Nb2SO3 (space group Pm) was studied in r2SCAN+D3(BJ), where its density equals 4.955 g/cm^3, its mean distance to the closest neighbouring atom equals 2.108 Å, its unit cell dimension a equals 5.297 Å, its b-axis length equals 3.050 Å, its cell length c equals 5.802 Å and its β (conventional cell) equals 108.1 degrees.
KNaCu2Se2 (space group P-3m1) was studied in hybrid DFT (HSE06), where its density equals 4.290 g/cm^3, its mean distance to the closest neighbouring atom equals 2.694 Å and its average distance between Se and its 3 nearest neighbours equals 2.408 Å.
Within DFT (r2SCAN), ordered Cd0.75Mg0.25Se0.5Te0.5 (space group P3m1) is found to have a density of 5.087 g/cm^3, a mean distance to the closest neighbouring atom of 2.708 Å, a unit cell dimension a of 4.472 Å, a cell length c of 14.60 Å and a Mg-site bond length averaged over the 4 nearest neighbours of 2.771 Å.
Within DFT (r2SCAN), AgCuCdGeSeS3 (space group P1) is found to have a density of 5.000 g/cm^3, a mean distance to the closest neighbouring atom of 2.344 Å, a unit cell dimension a of 5.654 Å, a b-axis length of 5.697 Å, a cell length c of 6.752 Å and an average distance between Se and its 4 nearest neighbours of 2.535 Å.
Within DFT (r2SCAN), Rb2Na3LiH6 (space group C2) is found to have a density of 2.042 g/cm^3, a mean distance to the closest neighbouring atom of 2.286 Å, a unit cell dimension a of 6.029 Å, a b-axis length of 11.51 Å, a cell length c of 6.031 Å and a β (conventional cell) of 100.5 degrees.
MgCu2GeSeTe3 (space group Cm) was studied in DFT (r2SCAN), where its density equals 5.293 g/cm^3, its mean distance to the closest neighbouring atom equals 2.504 Å, its unit cell dimension a equals 8.565 Å, its b-axis length equals 8.571 Å, its cell length c equals 7.227 Å and its β (conventional cell) equals 125.8 degrees.
ordered Hf2Ga0.5Al0.5N (space group P-6m2) was studied in DFT (r2SCAN), where its density equals 11.23 g/cm^3, its mean distance to the closest neighbouring atom equals 2.403 Å, its unit cell dimension a equals 3.194 Å, its cell length c equals 14.04 Å and its Hf-site bond length averaged over the 3 nearest neighbours equals 2.239 Å.
As measured, YCrO3 (perovskite, Pnma) has a density of 5.746 g/cm³ (from unit-cell volume). Within DFT-PBEsol, YCrO3 (space group R-3c) (remark: not the ground state) is found to have a density of 5.858 g/cm^3, a mean distance to the closest neighbouring atom of 2.003 Å, a unit cell dimension a of 5.423 Å, a cell length c of 12.61 Å and an Y-site bond length averaged over the 3 nearest neighbours of 2.200 Å.
ordered MgCuAs0.25P0.75 (space group I4mm) was studied in DFT (r2SCAN), where its density equals 4.687 g/cm^3, its mean distance to the closest neighbouring atom equals 2.499 Å, its unit cell dimension a equals 5.460 Å, its cell length c equals 12.34 Å, its average distance between As and its 9 nearest neighbours equals 2.651 Å and its average distance between P and its 9 nearest neighbours equals 2.608 Å.
Within DFT (r2SCAN), TaMnIrNi (space group Pmmm) is found to have a density of 14.71 g/cm^3, a mean distance to the closest neighbouring atom of 2.665 Å, a unit cell dimension a of 3.731 Å, a b-axis length of 3.805 Å, a cell length c of 3.871 Å and a Ta-site bond length averaged over the 12 nearest neighbours of 2.689 Å.
ordered Sc0.5Al0.5YN2 (space group R-3m) was studied in DFT (r2SCAN), where its density equals 5.188 g/cm^3, its mean distance to the closest neighbouring atom equals 2.271 Å, its unit cell dimension a equals 3.269 Å, its cell length c equals 31.72 Å and its Y-site bond length averaged over the 6 nearest neighbours equals 2.376 Å.
Within DFT (r2SCAN), BaSrGaGe (space group Amm2) is found to have a density of 4.693 g/cm^3, a mean distance to the closest neighbouring atom of 3.017 Å, a unit cell dimension a of 4.342 Å, a b-axis length of 4.823 Å, a cell length c of 12.41 Å and a Ga-site bond length averaged over the 2 nearest neighbours of 2.651 Å.
Within DFT (r2SCAN), HfSnO4 (space group I4_1/a) is found to have a density of 8.832 g/cm^3, a mean distance to the closest neighbouring atom of 2.003 Å, a unit cell dimension a of 5.071 Å, a cell length c of 10.56 Å, an average distance between Hf and its 4 nearest neighbours of 2.123 Å and an average distance between Sn and its 4 nearest neighbours of 1.980 Å.
LuIr2Al3 (space group P6/mmm) was studied in DFT (r2SCAN), where its density equals 10.64 g/cm^3, its mean distance to the closest neighbouring atom equals 2.636 Å, its unit cell dimension a equals 5.328 Å, its cell length c equals 4.064 Å and its Lu-site bond length averaged over the 18 nearest neighbours equals 3.259 Å.
Co5In3 (space group Im-3m) was studied in DFT (r2SCAN), where its density equals 9.376 g/cm^3, its mean distance to the closest neighbouring atom equals 2.639 Å, its unit cell dimension a equals 6.095 Å and its average distance between In and its 8 nearest neighbours equals 2.639 Å.
Within DFT (r2SCAN), RuRh2Ag (space group P3m1) is found to have a density of 11.85 g/cm^3, a mean distance to the closest neighbouring atom of 2.646 Å, a unit cell dimension a of 2.724 Å, a cell length c of 9.050 Å and a Rh-site bond length averaged over the 12 nearest neighbours of 2.716 Å.
Within DFT (r2SCAN), BaHOBr (space group P6_3mc) is found to have a density of 4.085 g/cm^3, a mean distance to the closest neighbouring atom of 1.926 Å, a unit cell dimension a of 4.478 Å, a cell length c of 10.96 Å and a Ba-site bond length averaged over the 3 nearest neighbours of 2.667 Å.
TiRhAl2 (space group P-6m2) was studied in DFT (r2SCAN), where its density equals 5.582 g/cm^3, its mean distance to the closest neighbouring atom equals 2.610 Å, its unit cell dimension a equals 2.899 Å, its cell length c equals 8.372 Å and its Rh-site bond length averaged over the 12 nearest neighbours equals 2.719 Å.
Within DFT (r2SCAN), ordered Cd0.75Hg0.25S0.5Se0.5 (space group P3m1) is found to have a density of 5.787 g/cm^3, a mean distance to the closest neighbouring atom of 2.589 Å, a unit cell dimension a of 4.260 Å, a cell length c of 13.88 Å and a Hg-site bond length averaged over the 4 nearest neighbours of 2.654 Å.
Within DFT-PBEsol, Ba2Li2CoO2Se2 (space group I4/mmm) is found to have a density of 5.473 g/cm^3, a mean distance to the closest neighbouring atom of 2.386 Å, a unit cell dimension a of 3.960 Å, a cell length c of 20.79 Å and a Li-site bond length averaged over the 8 nearest neighbours of 2.659 Å.
Within DFT (r2SCAN), MnVCo6Ga4 (space group C2/m) (remark: doubtful) is found to have a density of 8.740 g/cm^3, a mean distance to the closest neighbouring atom of 2.446 Å, a unit cell dimension a of 8.091 Å, a b-axis length of 5.743 Å, a cell length c of 6.379 Å and a β (conventional cell) of 108.8 degrees.
Within DFT-PBEsol, Y3Fe2Mg (space group P4/mmm) is found to have a density of 5.213 g/cm^3, a mean distance to the closest neighbouring atom of 2.955 Å, a unit cell dimension a of 3.382 Å, a cell length c of 11.22 Å and a Mg-site bond length averaged over the 14 nearest neighbours of 3.451 Å.
Within hybrid DFT (HSE06), CsKPdC2 (space group P3m1) is found to have a density of 3.670 g/cm^3, a mean distance to the closest neighbouring atom of 2.184 Å, a unit cell dimension a of 5.468 Å, a cell length c of 5.286 Å and a Cs-site bond length averaged over the 12 nearest neighbours of 3.570 Å.
Within DFT (r2SCAN), LuWN3 (space group Ama2) is found to have a density of 9.385 g/cm^3, a mean distance to the closest neighbouring atom of 1.931 Å, a unit cell dimension a of 3.685 Å, a b-axis length of 14.54 Å, a cell length c of 5.295 Å and a Lu-site bond length averaged over the 6 nearest neighbours of 2.358 Å.